* α-quartz SiO2 [P3221], Sn on Si's site next to a vacancy of Si, charge 0, atom: O with 2 O at 1.44 to 1.48 Å, part of the defect: r²SCAN ground-state Bader charge of O -0.10 e, shift in the QTAIM atomic charge of O from its value in the defect-free crystal 1.52 e